| formula | symmetry | theory | calculated bandgap energy [eV] | experiment |
|---|---|---|---|---|
| VLiNa₂S₄ | I4̄2m | HSE06 hybrid DFT | 2.00 | - |
| Rb2NaYSb2 | P-4m2 | HSE06 hybrid DFT | 1.91 | - |
| PdGeS₃ | C2/m | an optimally tuned hybrid with spin-orbit coupling | 2.59 | - |
| Ga₂Ir₃Ba | P6/mmm | r2SCAN meta-GGA | 0.00 | - |
| TiCeO₄ | I4₁/amd | r2SCAN+rVV10 | 2.03 | - |
| MgCu₂Te₂ | P3̄m1 | HSE06 hybrid DFT | 1.00 | - |
| AlF3 | Fd-3m | r2SCAN meta-GGA | 9.11 | AlF3 (R-3c): band gap = 11.0 eV (approximate value) |
| ZnGa2Te4 | P-42m | HSE06 hybrid DFT | 1.40 | ZnGa2Te4 (defect chalcopyrite, I-4): band gap = 1.35 eV (298 K, structure uncertain) |